Relaxed structures from a DFT study of interstitial Li at the perfect screw dislocation in InP (F-43m)

They can include metastable forms and reference structures, such as a clean host or a free molecule. Learned potentials proposed many of the starting structures, and made any amorphous part.

The defect in the dipole's cell (In288LiP288, charge +1), relaxed in r2SCAN:
577
Lattice="22.1075 -20.4519 2.0873 21.4886 20.4519 -2.0897 0 0 16.707" pbc="T T T"
In 31.321 10.645 -1.022
P 14.401 9.718 -0.795
P 28.896 9.851 -0.793
In 14.392 7.162 -0.704
P 26.493 6.435 -0.597
P 21.65 9.804 -0.566
In 16.806 10.589 -0.635
In 24.057 10.682 -0.607
P 16.806 13.145 -0.602
In 26.46 14.112 -0.636
P 19.253 6.374 -0.541
In 21.658 7.248 -0.517
P 24.05 13.239 -0.537
In 19.21 14.022 -0.508
In 19.28 3.824 -0.383
P 19.189 16.575 -0.345
In 21.587 17.462 -0.324
In 42.378 0.418 0.027
P 21.498 20.008 -0.024
In 6.022 0.499 0.105
In 31.266 0.558 0.181
P 26.754 -3.807 0.393
In 14.692 -3.074 0.407
P 5.917 3.038 0.414
In 37.416 3.749 0.449
In 29.166 -2.925 0.514
P 35.013 2.827 0.633
P 12.344 -4.047 0.735
In 8.326 3.848 0.676
In 12.282 -6.564 0.817
P 8.329 6.416 0.781
P 31.633 -7.218 0.857
In 32.555 7.231 0.921
P 10.75 9.777 1.017
P 32.55 9.792 1.03
In 10.746 7.21 1.13
P 9.836 -7.249 1.183
In 34.031 -6.373 1.235
In 13.174 10.584 1.25
P 33.993 -3.778 1.337
In 30.129 3.97 1.33
P 30.116 6.499 1.256
In 27.693 10.705 1.328
P 13.23 2.89 1.376
P 15.617 6.337 1.42
P 27.695 13.266 1.416
P 11.149 -0.613 1.518
In 18.025 7.202 1.53
In 25.281 7.288 1.495
P 18.02 9.759 1.469
P 25.279 9.843 1.468
In 20.427 10.633 1.523
In 15.584 13.998 1.47
P 4.943 -3.782 1.644
In 36.436 -3.033 1.638
In 7.34 -2.875 1.564
P 27.745 3.022 1.637
In 15.626 3.779 1.58
P 22.877 6.404 1.578
P 20.418 13.189 1.579
In 22.824 14.065 1.571
P 20.496 2.966 1.738
In 22.894 3.85 1.732
P 22.791 16.617 1.747
P 36.254 -0.488 1.977
In 13.457 0.382 2
In 27.708 0.465 1.983
P 18.203 -0.467 2.11
P 25.34 -0.42 2.067
In 20.592 0.424 2.057
In 38.695 0.385 2.089
In 2.386 0.457 2.082
P 7.237 -0.354 2.171
P 20.808 -17.487 2.404
In 23.209 -16.601 2.411
P 23.092 -3.844 2.378
In 18.269 -3.017 2.375
In 25.489 -2.96 2.413
P 15.875 -3.896 2.521
P 38.649 2.922 2.504
In 4.719 3.876 2.52
P 23.181 -14.046 2.562
In 18.328 -13.263 2.604
In 25.589 -13.181 2.641
In 20.731 -9.831 2.611
P 20.721 -7.271 2.554
In 23.125 -6.4 2.559
P 15.917 -14.139 2.71
P 18.323 -10.703 2.666
P 25.589 -10.619 2.667
P 28.009 -7.191 2.708
In 15.888 -6.451 2.662
P 30.463 -3.76 2.709
In 11.035 -3.019 2.695
In 27.998 -9.752 2.807
P 9.553 3.125 2.836
In 33.791 3.771 2.832
In 13.485 -9.858 2.885
P 13.485 -7.303 2.92
In 30.428 -6.337 2.904
P 33.783 6.339 2.953
In 9.484 0.589 3.086
In 31.297 0.589 3.131
In 31.33 10.671 3.156
P 35.286 -7.31 3.3
In 8.626 -6.33 3.317
P 11.984 6.347 3.269
P 31.352 3.121 3.39
In 11.988 3.775 3.389
In 28.906 7.299 3.388
P 14.383 9.761 3.385
P 28.907 9.855 3.394
P 8.662 -3.756 3.515
In 32.841 -3.02 3.526
In 14.393 7.197 3.475
In 16.799 10.605 3.541
In 26.459 14.101 3.534
P 19.243 6.358 3.636
P 26.497 6.443 3.579
P 21.646 9.796 3.609
In 24.054 10.671 3.568
P 16.791 13.163 3.573
P 24.05 13.227 3.637
P 37.683 -3.898 3.698
P 16.852 2.918 3.717
In 26.519 3.892 3.702
In 21.647 7.241 3.654
In 19.2 14.033 3.671
In 40.083 -3.018 3.838
In 3.703 -2.948 3.779
P 24.123 3.005 3.84
In 19.256 3.803 3.795
P 19.168 16.588 3.837
In 21.57 17.473 3.859
P 39.999 -0.469 4.112
P 29.045 -0.366 4.051
In 16.889 0.382 4.131
In 24.177 0.462 4.132
P 14.454 -0.488 4.246
P 3.535 -0.414 4.162
P 21.808 -0.446 4.165
In 35.261 0.382 4.223
In 42.392 0.42 4.163
In 5.907 0.456 4.247
P 21.463 20.019 4.164
In 21.865 -2.995 4.431
P 24.426 -17.45 4.48
In 19.572 -16.652 4.514
P 19.478 -3.88 4.473
P 26.752 -3.814 4.528
In 19.51 -6.435 4.638
In 14.628 -3.034 4.584
P 5.944 3.019 4.593
In 37.429 3.777 4.646
P 19.55 -14.094 4.677
P 26.802 -14.02 4.737
In 21.958 -13.218 4.656
P 21.951 -10.658 4.702
In 24.362 -9.792 4.74
P 17.109 -7.306 4.735
P 24.354 -7.23 4.667
In 29.144 -2.885 4.662
P 32.949 -0.615 4.705
In 14.712 -13.284 4.835
In 17.115 -9.862 4.768
In 26.767 -6.375 4.758
P 35.03 2.889 4.848
In 29.21 -13.171 4.924
P 14.711 -10.73 4.927
P 29.208 -10.613 4.917
P 12.19 -3.778 4.885
In 8.326 3.964 4.898
P 31.637 -7.25 5.037
In 12.228 -6.371 4.987
P 8.316 6.498 4.972
In 32.547 7.215 5.088
In 31.63 -9.812 5.152
P 10.753 9.791 5.197
P 32.546 9.778 5.199
In 10.755 7.226 5.305
P 9.831 -7.214 5.366
In 34.087 -6.569 5.403
P 30.128 6.42 5.443
P 34.149 -4.05 5.483
In 30.132 3.857 5.545
In 13.174 10.592 5.467
In 27.68 10.707 5.501
P 13.212 2.827 5.588
P 15.609 6.314 5.59
P 18.018 9.755 5.637
P 25.273 9.835 5.646
P 27.676 13.259 5.596
In 7.365 -2.921 5.714
In 18.016 7.195 5.704
In 25.276 7.279 5.673
In 20.427 10.632 5.696
P 20.423 13.19 5.748
In 15.584 13.99 5.667
In 22.831 14.07 5.742
P 4.952 -3.799 5.813
In 36.503 -3.078 5.812
P 27.716 3.051 5.816
In 15.611 3.749 5.766
P 22.87 6.412 5.751
P 20.494 2.968 5.909
In 22.887 3.863 5.896
P 22.806 16.625 5.912
In 9.46 0.552 6.038
In 27.852 0.524 6.094
P 18.187 -0.482 6.204
P 36.568 -0.537 6.178
In 20.561 0.423 6.191
P 7.121 -0.415 6.298
P 25.429 -0.432 6.265
In 38.902 0.4 6.27
In 2.369 0.456 6.294
In 13.351 0.344 6.433
In 18.258 -3.026 6.539
In 25.438 -3.038 6.514
P 20.804 -17.488 6.574
In 23.205 -16.606 6.581
P 23.053 -3.861 6.559
P 23.182 -14.05 6.736
P 20.716 -7.272 6.739
In 23.122 -6.419 6.738
P 15.866 -3.911 6.655
P 38.687 2.927 6.677
In 4.714 3.876 6.671
In 18.335 -13.253 6.784
In 25.589 -13.179 6.82
P 25.582 -10.619 6.843
In 20.733 -9.83 6.792
In 15.884 -6.466 6.822
P 30.418 -3.797 6.845
P 15.926 -14.118 6.903
P 18.325 -10.695 6.851
P 27.99 -7.2 6.884
In 13.478 -9.866 7.02
In 27.995 -9.767 6.983
P 13.473 -7.309 7.016
P 32.943 -0.615 6.967
P 9.542 2.987 6.966
In 33.745 3.782 7.034
In 30.41 -6.362 7.069
In 11.039 -3.128 7.127
P 33.767 6.348 7.135
In 31.321 10.646 7.331
In 32.855 -3.13 7.447
P 11.97 6.339 7.441
In 8.605 -6.35 7.509
In 11.939 3.773 7.541
In 28.897 7.303 7.534
P 35.278 -7.303 7.559
P 11.149 -0.612 7.609
P 31.341 2.993 7.615
In 14.392 7.162 7.649
P 14.401 9.718 7.558
P 28.896 9.851 7.559
P 8.612 -3.793 7.729
In 16.807 10.589 7.718
In 24.058 10.681 7.744
In 26.461 14.112 7.717
P 19.251 6.377 7.812
P 26.493 6.436 7.756
In 21.656 7.252 7.835
P 21.649 9.807 7.787
P 16.806 13.145 7.752
P 24.05 13.238 7.816
In 19.21 14.022 7.846
P 37.673 -3.909 7.921
In 3.72 -2.935 7.945
P 16.884 2.933 7.899
In 26.511 3.885 7.913
In 40.07 -3.023 8.036
P 24.104 3.023 8.007
In 19.276 3.827 7.971
P 19.189 16.576 8.009
In 21.587 17.463 8.029
In 35.16 0.344 8.143
P 3.622 -0.397 8.337
P 21.749 -0.441 8.325
P 28.928 -0.4 8.317
In 17.095 0.406 8.306
In 24.105 0.493 8.281
P 21.499 20.008 8.329
Li 26.615 -1.241 8.41
P 14.767 -0.535 8.398
P 39.995 -0.48 8.372
In 42.378 0.419 8.379
In 6.023 0.499 8.459
In 21.863 -2.986 8.631
In 31.307 0.571 8.576
P 24.418 -17.447 8.658
In 19.595 -16.633 8.694
P 19.468 -3.869 8.651
P 26.741 -3.782 8.733
In 21.97 -13.211 8.832
In 19.499 -6.427 8.819
In 14.694 -3.075 8.763
P 5.918 3.038 8.767
In 37.416 3.749 8.802
P 19.563 -14.081 8.853
P 26.805 -14.017 8.914
P 21.959 -10.652 8.879
In 17.102 -9.854 8.948
In 24.368 -9.786 8.922
P 17.093 -7.293 8.915
P 24.354 -7.222 8.85
In 26.765 -6.374 8.943
In 29.214 -2.95 8.883
In 14.697 -13.261 9.016
P 35.013 2.826 8.986
In 8.326 3.849 9.03
In 29.207 -13.147 9.133
P 14.686 -10.697 9.105
P 29.214 -10.59 9.105
P 12.345 -4.047 9.089
P 8.33 6.417 9.134
P 31.634 -7.218 9.212
In 12.283 -6.564 9.171
In 31.643 -9.79 9.333
In 32.56 7.237 9.275
P 10.751 9.777 9.371
P 32.552 9.796 9.384
P 9.836 -7.248 9.537
In 10.747 7.21 9.483
In 34.035 -6.375 9.589
P 30.119 6.511 9.611
In 13.175 10.584 9.603
P 33.998 -3.779 9.69
P 13.231 2.89 9.73
In 30.146 3.985 9.685
In 27.693 10.706 9.68
P 15.617 6.337 9.774
In 25.281 7.29 9.849
P 18.021 9.76 9.823
P 25.279 9.844 9.821
P 27.695 13.267 9.769
In 15.585 13.998 9.824
In 7.34 -2.875 9.917
P 11.149 -0.613 9.871
In 15.626 3.779 9.935
P 22.875 6.41 9.93
In 18.025 7.203 9.885
In 20.428 10.633 9.877
P 20.418 13.189 9.933
In 22.824 14.065 9.924
P 4.943 -3.782 9.997
In 36.441 -3.032 9.991
P 27.751 3.065 10.003
P 20.493 2.968 10.091
In 22.886 3.859 10.09
P 22.791 16.617 10.1
P 36.259 -0.487 10.329
P 25.357 -0.4 10.416
In 13.457 0.382 10.354
In 20.579 0.428 10.418
In 38.699 0.386 10.442
In 2.387 0.457 10.435
In 27.755 0.542 10.423
P 18.196 -0.468 10.464
P 7.237 -0.354 10.524
P 23.092 -3.839 10.74
In 18.275 -3.017 10.737
P 20.809 -17.485 10.757
In 23.21 -16.599 10.765
In 25.488 -2.977 10.825
P 23.182 -14.043 10.916
P 20.722 -7.268 10.91
In 23.126 -6.398 10.923
P 15.879 -3.895 10.877
P 38.651 2.924 10.857
In 4.719 3.877 10.873
In 18.329 -13.262 10.958
In 25.59 -13.177 10.995
P 18.325 -10.701 11.02
P 25.589 -10.613 11.022
In 20.733 -9.829 10.966
In 15.89 -6.449 11.018
In 11.035 -3.019 11.049
P 15.918 -14.138 11.064
P 28.002 -7.171 11.069
P 30.47 -3.761 11.08
In 13.487 -9.855 11.239
In 27.995 -9.739 11.161
P 9.553 3.125 11.189
In 33.801 3.777 11.186
P 13.487 -7.301 11.274
In 30.431 -6.341 11.261
P 33.786 6.344 11.306
In 9.484 0.589 11.44
In 31.301 0.607 11.529
In 31.331 10.674 11.511
P 11.985 6.346 11.623
P 35.287 -7.311 11.655
In 8.626 -6.329 11.67
P 31.361 3.137 11.749
In 11.988 3.774 11.743
In 28.906 7.304 11.745
P 14.384 9.76 11.739
P 28.907 9.859 11.749
In 14.394 7.197 11.829
P 8.662 -3.756 11.868
In 32.856 -3.022 11.882
P 26.495 6.455 11.936
In 16.799 10.604 11.895
In 24.054 10.672 11.922
P 16.791 13.163 11.927
In 26.459 14.101 11.887
P 19.243 6.358 11.99
In 21.648 7.24 12.012
P 21.647 9.796 11.963
P 24.05 13.227 11.99
In 19.2 14.033 12.025
P 37.684 -3.898 12.052
In 3.703 -2.948 12.132
P 16.853 2.919 12.072
In 26.515 3.908 12.08
In 40.084 -3.018 12.192
P 24.122 3.008 12.185
In 19.257 3.803 12.153
P 19.168 16.588 12.191
In 21.57 17.473 12.213
P 29.062 -0.348 12.449
P 40.001 -0.469 12.465
P 3.535 -0.414 12.515
P 21.811 -0.446 12.507
In 16.89 0.383 12.49
In 42.393 0.42 12.516
In 24.175 0.472 12.522
P 21.463 20.018 12.518
P 14.455 -0.488 12.601
In 35.276 0.388 12.577
In 5.907 0.456 12.6
P 24.426 -17.449 12.833
P 19.494 -3.875 12.831
In 21.887 -2.992 12.815
In 19.573 -16.65 12.868
P 26.749 -3.787 12.937
In 14.629 -3.033 12.939
P 5.943 3.019 12.946
P 19.552 -14.092 13.03
In 21.96 -13.214 13.01
P 24.357 -7.221 13.026
In 19.515 -6.43 12.997
In 29.148 -2.883 13.031
In 37.435 3.78 13
P 26.802 -14.019 13.089
P 21.953 -10.654 13.056
In 17.119 -9.859 13.123
In 24.363 -9.785 13.098
P 17.114 -7.303 13.09
In 26.766 -6.353 13.129
P 32.968 -0.618 13.06
In 14.715 -13.28 13.189
P 12.191 -3.776 13.239
P 35.036 2.892 13.202
In 29.21 -13.17 13.274
P 14.714 -10.727 13.281
P 29.208 -10.611 13.266
In 12.229 -6.369 13.341
In 8.325 3.964 13.25
P 8.316 6.497 13.322
P 31.637 -7.251 13.393
In 32.548 7.217 13.443
In 31.63 -9.813 13.505
P 10.753 9.79 13.55
P 32.547 9.78 13.553
P 9.831 -7.212 13.72
In 10.754 7.226 13.658
In 34.087 -6.57 13.757
P 34.15 -4.051 13.843
P 30.129 6.424 13.797
In 13.174 10.592 13.821
P 13.213 2.827 13.941
In 30.128 3.862 13.909
P 15.609 6.314 13.944
In 27.68 10.708 13.856
In 25.274 7.284 14.032
P 18.019 9.754 13.991
P 25.272 9.839 14.001
P 27.676 13.261 13.95
In 15.584 13.99 14.02
In 7.364 -2.921 14.067
In 15.612 3.749 14.121
P 22.871 6.406 14.105
In 18.017 7.194 14.059
In 20.427 10.631 14.051
P 20.423 13.189 14.102
In 22.831 14.07 14.095
P 4.952 -3.798 14.166
In 36.504 -3.077 14.167
P 27.719 3.047 14.174
P 20.498 2.965 14.262
In 22.895 3.855 14.259
P 22.806 16.625 14.266
In 9.46 0.552 14.391
P 36.573 -0.536 14.534
In 20.576 0.419 14.55
In 27.824 0.514 14.501
P 18.197 -0.48 14.557
P 25.428 -0.396 14.598
In 38.907 0.401 14.624
In 2.369 0.455 14.648
P 7.121 -0.414 14.651
In 13.353 0.345 14.787
P 20.805 -17.488 14.927
In 23.205 -16.607 14.934
P 23.114 -3.83 14.926
In 18.261 -3.024 14.892
P 15.868 -3.91 15.007
In 25.511 -2.938 14.982
P 38.689 2.927 15.031
In 4.714 3.874 15.024
P 23.182 -14.05 15.09
In 18.338 -13.248 15.138
In 20.739 -9.82 15.147
P 20.731 -7.261 15.094
In 23.137 -6.388 15.1
In 25.589 -13.179 15.173
P 18.331 -10.689 15.205
P 25.582 -10.621 15.197
P 27.99 -7.208 15.24
In 15.886 -6.464 15.175
P 30.414 -3.798 15.207
P 15.929 -14.114 15.256
In 27.995 -9.77 15.335
P 32.952 -0.613 15.319
P 9.542 2.988 15.319
In 13.48 -9.864 15.374
P 13.474 -7.307 15.369
In 30.405 -6.36 15.423
In 33.746 3.783 15.389
In 11.038 -3.127 15.48
P 33.768 6.349 15.488
In 32.846 -3.128 15.803
P 11.969 6.34 15.794
P 35.277 -7.303 15.913
In 8.604 -6.349 15.863
In 11.939 3.774 15.895
In 28.895 7.302 15.889
P 11.15 -0.612 15.962
P 31.346 2.993 15.968
P 8.611 -3.792 16.083
P 37.672 -3.909 16.276
In 3.72 -2.935 16.299
P 16.886 2.933 16.252
In 26.509 3.883 16.27
In 40.069 -3.024 16.39
P 24.109 3.003 16.364
In 35.161 0.346 16.496
P 28.925 -0.416 16.646
In 24.163 0.458 16.641
P 39.995 -0.48 16.727
P 3.622 -0.397 16.691
P 21.773 -0.437 16.677
In 17.101 0.406 16.659
P 14.77 -0.533 16.751
P 24.417 -17.448 17.011
In 19.596 -16.633 17.048
P 19.47 -3.867 17.002
In 21.868 -2.984 16.975
P 19.563 -14.082 17.207
In 21.969 -13.212 17.185
P 21.959 -10.655 17.233
P 24.36 -7.229 17.203
In 19.501 -6.424 17.17
P 26.805 -14.019 17.267
In 17.103 -9.852 17.301
In 24.366 -9.788 17.275
P 17.095 -7.292 17.268
In 26.768 -6.363 17.298
In 14.698 -13.26 17.37
In 29.208 -13.151 17.485
P 14.687 -10.696 17.458
P 29.216 -10.596 17.455
In 31.642 -9.789 17.686
